Computed values

DFT (r2SCAN) gives Ni6IrPd (space group P4/mmm) a Bader partial charge averaged over Ni sites of 0.16 e, a Bader partial charge averaged over Ir sites of -0.53 e and a Bader partial charge averaged over Pd sites of -0.40 e. DFT (r2SCAN) gives NbW2Fe9 (space group R-3m, No. 166) a Bader partial charge averaged over Nb sites of 1.18 e, a Bader partial charge averaged over W sites of 0.23 e and a Bader partial charge averaged over Fe sites of -0.18 e. DFT (r2SCAN) gives Sr2Zn5Si3 (space group P4mm) a Bader partial charge averaged over Sr sites of 1.36 e, a Bader partial charge averaged over Zn sites of -0.06 e and a Bader partial charge averaged over Si sites of -0.80 e. r2SCAN+rVV10 gives ordered TlIn0.5Ga0.5I2 (space group P2/m, No. 10) a Bader partial charge averaged over Tl sites of 0.58 e, a Bader partial charge averaged over In sites of 0.63 e, a Bader partial charge averaged over Ga sites of 0.58 e and a Bader partial charge averaged over I sites of -0.59 e.